formula & space group & case & theory & remark & result \\
\hline
cubic antiperovskite Ca$_3$SnO & - & vacant Sn site, at the defect's most favorable μ limit & r²SCAN with HSE06 band edges & further charges may be stable & ΔE$_f$(q = +3) with the Fermi energy at the VBM 1.80 eV; ΔE$_f$(q = +2) with the Fermi energy at the VBM 1.12 eV; ΔE$_f$(q = +1) with the Fermi energy at the VBM 1.48 eV; ΔE$_f$(q = 0) with the Fermi energy at the VBM 1.84 eV \\
CaIr2ZnSi & P4/nmm & (100) surface, ending in CaIr2ZnSi over CaIr2ZnSi & r2SCAN & - & vertical relaxation of surface calcium (negative towards the centre of the slab) -0.09 Å; vertical relaxation of surface zinc (negative towards the centre of the slab) -0.04 Å; vertical relaxation of surface silicon (negative towards the centre of the slab) 0.03 Å \\
Cu$_{0.375}$Ga$_{0.625}$N & #186 & random mixed crystal & r2SCAN & - & ΔH$_f$ 0.1 eV/atom \\
Y$_2$CuO$_4$ (100) surface & #64 & terminated by half a layer of CuO$_2$ over Y & r2SCAN & - & local moment on the copper atoms nearest the surface 0.42 Bohr magnetons \\
Ca$_2$Pt$_2$Ag (101) surface & #71 & terminated by Ag over Ca & r2SCAN & - & vacuum work function 3.6 eV \\
ZnSe & - & Sb migration by the interstitial mechanism, zinc-blende, charge +3 & RPA+ on r²SCAN's orbitals & this method missed its lab check & activation energy for 3D migration 0.35 eV \\
wurtzite GaN & P63mc & S on N's site next to Zn on Ga's site & r2SCAN & - & association energy (isolated defects minus complex) for S$_{\mathrm{N}}^{+1}$ + Zn$_{\mathrm{Ga}}^{-1}$ → (S$_{\mathrm{N}}$–Zn$_{\mathrm{Ga}}$)$^{0}$ 0.84 eV \\
BaAgScSe$_3$ & #11 & vacant Ba site, at the defect's most favorable μ limit & r²SCAN+rVV10 with HSE06 band edges & - & ΔE$_f$(q = 0) with the Fermi energy at the VBM 1.62 eV; ΔE$_f$(q = -1) with the Fermi energy at the VBM 1.65 eV; ΔE$_f$(q = -2) with the Fermi energy at the VBM 1.76 eV \\
CaCrTeO$_6$ (0001) surface & #163 & terminated by half a layer of Ca over 3 O & r2SCAN & - & calculated E$_g$(surface) 0.56 eV \\
alpha-Cu(IO$_3$)$_2$ (10$\bar{1}$) surface & - & terminated by O (out of IO) over O, I (out of IO) and IO, from the bulk band edges & r2SCAN & - & E$_{vac}$ − E$_{VBM}$ 6.8 eV \\
HgInAsSe & #160 & N atom occupying a Se lattice site, at the defect's most favorable μ limit & r²SCAN+rVV10 with HSE06 band edges & - & formation energy with the Fermi level at midgap 3.49 eV \\
monoclinic HfO2 & P21/c & Mg on Hf's site next to S on O's site & r2SCAN & - & (+2/0) transition level above the valence band 1.71 eV; (0/−2) transition level above the valence band 1.77 eV \\
Nb$_2$RuPtSn$_2$ (001) surface & #122 & terminated by half a layer of RuPt over Nb$_2$Sn$_2$, from the bulk band edges & HSE06 & - & EA 3.7 eV \\
CdTe & #181 & native Te interstitial & HSE06 & - & (+2/0) transition level above the valence band 0.17 eV; (+2/0) transition level below the conduction band 0.75 eV \\
In$_2$O$_3$ & - & migration of the N interstitial, bixbyite, q=+3 & RPA+ on HSE06's orbitals & this method missed its lab check & activation energy for 3D migration 0.98 eV \\
Cd$_2$SnSiAs$_4$ (101) surface & #82 & terminated by As over Cd & r²SCAN+rVV10 & - & vacuum work function 5.0 eV \\
ZnO & - & defect pair of a Si atom occupying a Zn lattice site and a Mg atom occupying a Zn lattice site & r2SCAN & - & E(d = 4.56 Å) − E(nearest pair) for q = +2 (lowest found) -0.04 eV \\
CaZn5 & P6/mmm & (10-10) surface, ending in CaZn over Zn & r2SCAN & - & vacuum work function 3.1 eV \\
CuAlGeS4 & I-4 & Cr on Cu's site, in the growth that favours it most & r²SCAN with HSE06 band edges & further charges may be stable & ΔE$_f$(q = +1) with the Fermi energy at the VBM 0.34 eV; ΔE$_f$(q = 0) with the Fermi energy at the VBM 1.73 eV; ΔE$_f$(q = -1) with the Fermi energy at the VBM 4.52 eV \\
SrSn(PO$_4$)$_2$ & #15 & native Sn interstitial & r²SCAN with HSE06 band edges & further charges may be stable & ZPL position for hole capture by a center of charge 0 3.33 eV; Franck-Condon shift d$_{FC}$ for capture of a hole by a center of charge 0 1.44 eV; average phonon energy ⟨ħω⟩ for hole trapping at a defect of charge 0 56 meV; classical energy barrier for hole capture by multiphonon emission at charge 0 0.61 eV; peak emission energy E$_{em}$ for hole capture at charge 0 (if radiative) 1.88 eV; PL FWHM (300 K, hole capture, initial charge 0) 0.75 eV \\
Cu$_2$ZnSnSe$_3$S & #1 & Mg atom occupying a Cu lattice site, Wyckoff position 1a at (0, 0, 0), chemical potentials most favourable to the defect & r²SCAN with HSE06 band edges & - & ΔE$_f$(q = +1) with the Fermi energy at the VBM 0.06 eV; ΔE$_f$(q = 0) with the Fermi energy at the VBM 0.95 eV \\
HfS2I2 & C2/m & - & r²SCAN+rVV10 & - & layer exfoliation energy 11.9 meV Å⁻²; E$_{exf}$ 53 meV atom⁻¹; exfoliation energy from a more stable stacking 12.6 meV Å⁻²; IE (monolayer) 6.30 eV \\
Pb5Ti5O14 & P1 & N on O's site, site 1a at 0.8 0.89 0.59 & r²SCAN with HSE06 band edges & further charges may be stable & (+1/−1) transition level above the valence band 0.58 eV; (+1/−1) transition level below the conduction band 0.80 eV \\
CaBr$_2$·6H$_2$O & #150 & vacant H site, on the 6g position, fractional coordinates 0.1, 0.42, 0.1 & r²SCAN+rVV10 with HSE06 band edges & - & number of unpaired spins in charge state +1 0.00; number of unpaired spins in charge state 0 1; number of unpaired spins in charge state -1 0.00 \\
6H-Ba$_3$Cr$_2$WO$_9$ (10$\bar{1}$0) surface & #194 & terminated by 2 O over Ba$_2$Cr$_2$O$_2$ & r²SCAN+U & - & vertical relaxation of surface oxygen (negative towards the centre of the slab) -0.11 Å \\
monoclinic ZrO$_2$ & #14 & Si atom occupying a Zr lattice site, at the defect's most favorable μ limit & r²SCAN with HSE06 band edges & further charges may be stable & formation energy with the Fermi level at midgap 2.83 eV \\
KGdPdO$_3$ (001) surface & #12 & terminated by K over O & r2SCAN & - & local moment on the gadolinium atoms nearest the surface 6.85 Bohr magnetons \\
rutile SnO2 & P42/mnm & Ga on Sn's site next to Zn on Sn's site & HSE06 & - & (−2/−3) triple acceptor level above the valence band 2.08 eV; (−2/−3) triple acceptor level below the conduction band 0.76 eV \\
CaCN2 & R-3m & O on N's site & HSE06 & further charges may be stable & (+1/−1) transition level above the valence band 3.16 eV; (+1/−1) transition level below the conduction band 1.66 eV \\
PtSi$_3$P$_2$ (014) surface & #1 & terminated by Si$_{0.5}$P$_{0.5}$ (out of PtSi$_3$P$_2$) over PtSi$_3$P$_2$, from the bulk band edges & r2SCAN & - & E$_{vac}$ − E$_{VBM}$ 5.5 eV \\
orthorhombic GeS$_2$ (111) surface & #43 & terminated by S over Ge and S, from the bulk band edges & HSE06 & - & E$_{vac}$ − E$_{VBM}$ 7.2 eV \\
Sr$_3$LaRhO$_6$ (01$\bar{1}$2) surface & #167 & terminated by half a layer of SrLa over O & r2SCAN & The ionisation energy lies outside the usual range, so it may be wrong & bulk CBM minus lowest unoccupied surface-state energy 1.54 eV; isotropic part of the surface stress tensor (positive for tension) 1.2 N/m \\